compound & symmetry & system & functional & remark & result \\
\hline
a-InZnO (In:Zn = 1:3) & - & Zn atom (bonded to 4 O; 3.24 Å from the defect) at interstitial H (charge -1; as H on metal; nearest metals Zn at 1.7 Å, Zn at 1.7 Å, Zn at 2.6 Å, In at 3.0 Å and Zn at 3.1 Å) & HSE06 on r2SCAN geometries & such values missed their lab check; a learned potential made the glass; usually not the lowest form at this charge; includes a lasting rearrangement of the glass & electric quadrupole interaction constant C_Q(⁶⁷Zn) 20.7 MHz \\
the gas-phase reaction CH3CH(CH3)NH2 → CH3CHNH2 + CH3 & - & - & ωB97M(2)//PBE0-D3(BJ) & - & Δ$_{r}$H(298 K) 351.8 kJ mol⁻¹ \\
TiN(111), with a full layer of O in the places of the next N, and H on one O in three & - & reaction Ru(tmm)(CO)3 → Ru(tmm)(CO)2* + CO (Ru(tmm)(CO)3 = tricarbonyl(trimethylenemethane)ruthenium) at a full inhibitor layer of trimethoxy(propyl)silane (bound by Si(nPr)(OMe)3 + H* → SiC5H13O2* + CH4O; 1.8 per nm²), 1.62 nm² cell, gas at 10 Pa & transition-state theory on rev-vdW-DF2//r2SCAN+rVV10 & not checked against measurements; from a constrained structure, not a true saddle; the separated products may be too high; with estimated vibrations & base-10 logarithm of the per-site net rate in s⁻¹ at 150 °C, assuming no competing reactions -22.7; base-10 logarithm of the per-site net rate in s⁻¹ at 250 °C, assuming no competing reactions -18.4; base-10 logarithm of the per-site net rate in s⁻¹ at 350 °C, assuming no competing reactions -15.4 \\
gas-phase reaction GaH2(nPr) → GaH3 + propene & - & - & CCSD(T)//PBE0-D3(BJ) & not checked against measurements & ΔH$_{rxn}$ at 298 K 102.1 kJ mol⁻¹ \\
a-In–Ga–Zn–O with cation ratio In:Ga:Zn = 1:3:2 & - & O atom (neighbours Ga at 1.87 Å (which has 4 O), Zn at 1.95 Å (4 O), In at 2.15 Å (6 O), In at 2.24 Å (6 O)), quenched sample no. 2, free of defects, convolved with a 1 eV broadening function, energies calibrated on the observed peak of ZnO & LAK with a full core hole on r2SCAN geometries & not checked against measurements; a learned potential made the glass & O K-edge XAS peak cross-section (1st of 2 peaks) 1.10 Mb; O K-edge XANES peak height (absolute cross section, 2nd of 2 peaks) 0.81 Mb \\
non-crystalline SiO$_{2}$ with 4.1 surface OH per nm² & - & reaction O-H* + SiMe2(NMe2)2 → O-SiMe2(NMe2)* + HNMe2 (first ligand exchange), in-plane supercell area 1.45 nm² & rev-vdW-DF2//r2SCAN+rVV10 & not checked against measurements; one patch of a glass that a learned potential made & E$_{ads}$ before reaction (negative = bound) -1.23 eV; energy of reaction from isolated reactants to isolated products, at the best site identified -1.40 eV \\
tetragonal ZrO$_{2}$ (P42/nmc) & - & epitaxial constraint: polar phase (001), biaxial strain -2%, orientation chosen by lowest energy for this phase & DFT-LDA & the same calculation in r2SCAN+rVV10 missed its lab check & one third of the trace of the static dielectric tensor at fixed strain 35.1; static permittivity normal to the film at fixed strain, with its fourfold axis in the film's plane 45.2; minimum principal value of the static relative permittivity tensor at fixed strain 20.1; ε$_{2}$^S (static, ε$_{1}$^S ≤ ε$_{2}$^S ≤ ε$_{3}$^S, principal values) 39.9; largest principal static dielectric constant at fixed strain 45.2 \\
monoclinic Ga$_{2}$O$_{3}$ & - & vacancy–H complex (V$_\text{Ga}$–H$_\text{i}$), charge -2, at a 4-fold site of Ga, 4-fold site of Ga and a 4-fold site of Ga, C1 symmetry, local vibrational mode: the highest of 2, mainly a stretch of O-H & r²SCAN & - & mode kinetic energy fraction on the defect H 0.94; mode kinetic energy fraction on O at 0.97 Å from the defect's H 0.06 \\
clean Pt(111) & - & ordered monolayer of the thiol C12H10S (R-SH → RS* + ½ H2, R = biphenyl-4-yl), coverage 5 molecules nm⁻², 2 per surface cell & rev-vdW-DF2 & not checked against measurements & energy of reaction per attached molecule starting from the unfunctionalised substrate and the gas (negative if downhill) -1.68 eV; areal reaction energy ΔE/A (uncoated surface and gas as reference, ΔE < 0 favorable) -8.4 eV/nm²; Φ$_{bare}$ 5.99 eV \\
an N dangling bond (backed by three Ga) with added H near the interface of SiO2 on the polar faces of GaN & - & 1.1 Å into the GaN from interface 2, the N face, (000-1), of GaN against SiO2 & HISS & one site in one model; a lower structure may be missing; not checked against measurements & passivation energy referenced to molecular H$_{2}$ (negative = exothermic, E$_{F}$ at mid-gap of GaN) -2.75 eV \\
gaseous PdOF⁺ & - & triplet, cation of: fluorooxopalladium & B2GP-PLYP-D3(BJ)//ωB97X-D3(BJ) & the singlet is spin-contaminated, so the true gap is probably about twice this & ΔE$_{elec}$(singlet − triplet) 0.45 eV \\
pair of neutral Br and Nb atoms in vacuum & - & lowest-energy electronic solution found, vs. two non-interacting atoms & scalar-relativistic r2SCAN & not checked against measurements & pair interaction energy at an interatomic distance of 0.3 Å 9037.2 eV; pair interaction energy at an interatomic distance of 0.35 Å 6038.9 eV; pair interaction energy at an interatomic distance of 0.4 Å 4202.7 eV; pair interaction energy at an interatomic distance of 0.45 Å 3056.2 eV; pair interaction energy at an interatomic distance of 0.5 Å 2221.8 eV; pair interaction energy at an interatomic distance of 0.6 Å 1184.0 eV \\
clean Cu(111) & - & reaction [C2H5O]* + Hf(NMe2)4 → NMe2* + [C2H5O]Hf(NMe2)3 (Hf(NMe2)4 = tetrakis(dimethylamido)hafnium) at a full inhibitor layer of ethanol (bound by EtOH → C2H5O* + ½ H2; 4.7 per nm²), 1.48 nm² supercell, gas pressure 10 Pa & transition-state theory on r2SCAN+rVV10 & not checked against measurements; from a constrained structure, not a true saddle; the separated products may be too high; with estimated vibrations & base-10 logarithm of the per-site net rate in s⁻¹ at 150 °C, assuming no competing reactions -5.2; base-10 logarithm of the per-site net rate in s⁻¹ at 250 °C, assuming no competing reactions -5.3; base-10 logarithm of the per-site net rate in s⁻¹ at 350 °C, assuming no competing reactions -5.3 \\
LaGa6 & P4/nbm & r2SCAN structure & HSE06 + Boltzmann transport with a constant mean free path & the same calculation in r2SCAN missed its lab check; so anisotropic that a polycrystal's value can lie far from the mean & effective carrier density derived from the magnitude of the averaged Hall coefficient at 295 K 0.568 ×10²² cm⁻³; ratio of Hall mobility to mean free path (in nm) at 295 K 3.54 cm2/V·s \\
Si(110), with one H on each top Si atom, after adsorbing 4.8 HF per nm² & - & 1.25 nm² cell & r2SCAN+rVV10 & a rebuilt layer, which a real surface needn't reach; from a provisional projection & mean ICOHP of the intact Si–Si back bonds before modification, for surface Si bonded to 1 H of the added atoms -5.53 eV; avg. ICOHP (Si–Si back bonds, intact), after modification, surface Si bound to 1 added H -5.61 eV \\
InGaZnO$_{4}$ (space group R3m) with 1.56% F substitution on the O sublattice (7.7×10²⁰ cm⁻³) & - & crystal with Ga and Zn in separate layers, periodic array of neutral dopants, site beside 1 Ga and 3 Zn, at the undoped r2SCAN lattice, site symmetry 3m, no spin-orbit coupling & r²SCAN & not checked against measurements; another form is close in energy, and other methods may prefer it & Fermi energy measured from the bottom of the conduction band for rigid filling of the undoped host bands with as many electrons 1.000 eV; rigid-band DOS at E$_{F}$ of the host at the same n-type carrier concentration 1.5e+21 per eV per cm³ \\
bare W(110) & - & reaction MoOCl4 → MoOCl3* + Cl*, 1.13 nm² cell & optB88-vdW//r2SCAN+rVV10 & not checked against measurements & E(adsorbed products) − E(separated reactants), with the surface annealed -6.55 eV \\
amorphous-phase InGaZnO$_{4}$ & - & Zn atom (neighbours O at 1.89, 1.95 and 1.99 Å; nearest metal Zn at 2.89 Å; 2.05 Å from the defect) at an O vacancy holding one H (charge 0; as H on metal; the missing O was bonded to 1 In, 1 Ga and 1 Zn; nearest metals In at 1.9 Å, Zn at 2.0 Å, Ga at 2.3 Å, In at 2.8 Å and In at 3.5 Å) & LAK on r2SCAN geometries & a learned potential made the glass; it may ionize in a larger cell; this form is never the stable one in HSE06 & N$_{s}$↑ − N$_{s}$↓ in the atom's PAW sphere 0.033 electrons; on-site p spin magnetisation within the PAW radius 0.031 electrons; atomic d spin population ρ$_{d}$ within the PAW radius 0.013 electrons \\
alpha-Al$_{2}$O$_{3}$ & R$\bar{3}$c, rhombohedral & N–N complex (N$_\text{O}$–N$_\text{O}$), q = +1, S = 1/2, approximately C1 symmetry & r2SCAN on HSE06 geometries & - & combined contribution of all aluminum atoms to the net spin magnetisation 0.08 electrons; combined contribution of all nitrogen atoms to the net spin magnetisation 0.79 electrons; combined contribution of all oxygen atoms to the net spin magnetisation 0.13 electrons \\
the reaction AlH(Me-amd)* → Al(Me-amd)* + H* on Co(0001) & - & Me-amd: N,N'-dimethylacetamidinate & r2SCAN+rVV10//rev-vdW-DF2 & this method puts whole depositions too far uphill & ΔE$_{rxn}$ (species adsorbed separately) -0.18 eV \\
polar orthorhombic (Pca21) HfO$_{2}$ with Si on 6.25% of the cation sites & - & (001) film, -3% biaxial strain, Hf$_{30}$Si$_{2}$O$_{64}$ SQS cell, homogeneous polarization switching via the tetragonal phase & DFT-LDA & not checked against measurements; the tetragonal structure is distorted & polarisation switching barrier 91.4 meV per formula unit; energy of the polarization-reversed state with respect to the starting state, for a fixed dopant arrangement 12.3 meV per formula unit; half the switched polarization along c 58.9 μC cm⁻² \\
AlH$_{2}$F(ads) → AlH$_{2}$(ads) + F(ads) on CoAl(110) with mixed Al/Co termination & - & - & harmonic transition-state theory on r2SCAN+rVV10//rev-vdW-DF2 & the same calculation in rev-vdW-DF2 missed its lab check on barriers; the slab's lower magnetic state isn't used & log10 of the forward rate coefficient in s⁻¹ at 200 °C -3.5; log10 of the forward rate coefficient in s⁻¹ at 300 °C -0.7; log10 of the forward rate coefficient in s⁻¹ at 400 °C 1.2; log10 of the reverse rate coefficient in s⁻¹ per surface site at 300 °C, for unit coverages of the reacting species 12.2; log10 of the fraction of gas-phase collisions with the surface that lead to reaction at 300 °C 0.0 \\
4H-SiC (space group P6₃mc) in which Ga replaces 6.25% of the Si atoms (3.0×10²¹ cm⁻³) & - & periodic array of neutral dopants, site beside 4 C (hexagonal), at the undoped r2SCAN lattice, site symmetry 3m & r²SCAN & not checked against measurements; another form is close in energy, and other methods may prefer it & strain along the c axis if the cell were allowed to relax 0.625 %; strain normal to the c axis if the cell were allowed to relax 0.313 %; solute lattice expansion coefficient (linear strain per solute number density) 1.38 Å³; calculated ΔE$_{g}$ from dopant-induced strain only -0.015 eV \\
gaseous CH & - & name: methylidyne & binary-encounter-Bethe (BEB) theory on Hartree-Fock orbitals with an ωB97M-V threshold & not checked against measurements & electron energy at the ionization cross section maximum 70 eV \\